Computed values

crystal  symmetry  theory  result
ZrAl2Mn3  P4/mmm  HSE06  formation energy from the elements -0.12 eV/atom
Ti<sub>3</sub>Se<sub>2</sub> (titanium selenide)  I4/mmm  rMS-RPBEl  electronic DOS in a window of about ±0.4 eV centered on the Fermi energy 0.549 states/eV per atom